Calculated properties

DFT (PBEsol) predicts that monoclinic BaZrAsPO8 in #8 (remark: doubtful: the cell and its end members may not have kept one structure) has an E_mix (ref. BaZrAs2O8 and BaZrP2O8, both C2/m) of 3.089 meV per atom.